[r2SCAN] cubic AlSc (Pm-3m), free-standing 3.02 nm thick (111) film, 31 atomic layers, Al-terminated on both sides, T = 300 K, transport along [10-1], projected onto atomic spheres: share of the ballistic conductance (layer 13 from the top, Al) = 0.6 %, share of the ballistic conductance (layer 14 from the top, Sc) = 6.7 %, share of the ballistic conductance (layer 15 from the top, Al) = 0.6 %, share of the ballistic conductance (layer 16 from the top, Sc) = 6.4 %
[r2SCAN] tetragonal copper dialuminide (CuAl2) (I4/mcm), free-standing 1.12 nm thick (101) film, 18-atomic-layer slab, Al-terminated on both sides, unrelaxed spacing of 0.34 Å to the subsurface Cu layer, ordered Cl adlayer (4.3 atoms/nm²) on the top surface, T = 300 K, transport along [1-1-1], projected onto atomic spheres: share of the ballistic conductance (layer 6 from the top, Al) = 3.8 %, share of the ballistic conductance (layer 7 from the top, Al) = 3.6 %, share of the ballistic conductance (layer 8 from the top, Cu) = 10.6 %, share of the ballistic conductance (layer 9 from the top, Al) = 4.6 %, share of the ballistic conductance (layer 10 from the top, Al) = 4.4 %, share of the ballistic conductance (layer 11 from the top, Cu) = 10.2 %